Computed values

r2SCAN+rVV10 predicts that trigonal PtHf<sub>4</sub>C<sub>4</sub>Sn (#156) (on the lattice of PtTa4C4Sn) has a calculated VBM–CBM gap of 0.00 eV.
HSE06@PBE gives 6H-SiC (started as P63mc) a calculated VBM–CBM gap of 2.97 eV. In experiments on it, the band gap is 2.86 eV (α (mainly 6H), 298 K).